| compound | symmetry | case | method | remark | surface energy [J/m2] |
|---|---|---|---|---|---|
| BCoNi2(110) slab | Cmcm, no. 63 | 5.2 Å film | HSE06 | doubtful: it includes the strain energy of another functional's geometry | 2.34 |
| CdZnSSe | Pmn21 | (100) surface, 6.1 Å film | HSE06 | - | 0.36 |
| MoNb4(110) slab | I4/m, no. 87 | 15.4 Å film | PBEsol | - | 2.67 |
| Cd2S3SeZn2(11-20) slab | R3m, no. 160 | 10.0 Å film | SevenNet-0 (machine-learned potential) | - | 0.34 |
| Y3Cu2 | Cmmm | (110) surface, 4.2 Å film | r2SCAN | - | 1.28 |
| TiNiAs | Pnma | (001) surface, 10.6 Å film | PBEsol | - | 2.11 |
| Au5Cu4Ga2(100) slab | C2/m, no. 12 | 8.6 Å film | PBEsol | - | 1.32 |
| Ti2NiAl3 | P63/mmc | (10-10) surface, 8.8 Å film | PBEsol | - | 1.86 |
| AsBa2GaSn(010) slab | P2_1/m, no. 11 | 9.2 Å film | HSE12 | doubtful: it includes the strain energy of another functional's geometry | 0.68 |
| CCrGaNb(11-20) slab | P6_3mc, no. 186 | 4.5 Å film | HSE06 | doubtful: it includes the strain energy of another functional's geometry | 2.46 |
| Nb2Ti(001) slab | Cmcm, no. 63 | 9.5 Å film | SevenNet-0 (machine-learned potential) | - | 2.08 |
| GePtSn(110) slab | F-43m, no. 216 | 11.0 Å film | r2SCAN | - | 0.69 |